Calculated properties

Task: estimate the PBEsol result for the band of the O-H stretch of OH bonded to Ga (2 modes per cell) at the reacting site before the step Ga-O-H* + HfCl4 → Ga-O-HfCl3* + HCl (earlier: GaMe3 binds at O-H and loses Me as CH4, then H2O replaces the grafted group's Me with OH, releasing CH4 (twice)) on α-cristobalite SiO2(101) with a single-silanol density of 4.9 nm⁻² (in-plane cell area of 1.6 nm²) (remark: such values missed their lab check in r2SCAN+rVV10; another conformer than in r2SCAN+rVV10).
Answer: intensity-weighted mean harmonic frequency 3720 cm^-1

Task: estimate the r2SCAN+rVV10 result for the band of the B-F stretch of F bonded to B (one mode per cell) at the reacting site before the step F* + BF2* → BF3 (earlier: BF3 dissociates at its bond to F) on clean Mo(110) (in-plane cell area of 1.1 nm²) (remark: such values missed their lab check in r2SCAN+rVV10).
Answer: band position (harmonic approximation) 1210 cm^-1